Q: What does LDA give for monoclinic Si2GeO6 (C2, monoclinic)?
A: The volume is 11.8 Å³ per atom.

Q: What does PBE give for Zn4SO3 (P-43m)?
A: The shear modulus (Hill average) is 37.73 GPa, the Young's modulus (Hill average) is 101.4 GPa, the energy of mixing from ZnO and ZnS in the F-43m structure is 74.31 meV/atom, the Poisson's ratio (Hill average) is 0.344, the longitudinal speed of sound in a polycrystal is 5.609 km/s and the transverse speed of sound in a polycrystal is 2.737 km/s.

As measured, undoped B6As (R-3m) has a band gap of 3.47 eV.
Task: estimate the PBEsol result for a neutral arsenic monovacancy in boron subarsenide (B6As) (simulation box of 56 atoms).
Answer: calculated widest gap near the Fermi level 0.973 eV and calculated gap between filled and empty levels 0.000 eV

Task: estimate the HSEsol result for a neutral O vacancy in ilmenite-type ZnTiO3 (R-3) (40-atom cell).
Answer: calculated gap between filled and empty levels 2.250 eV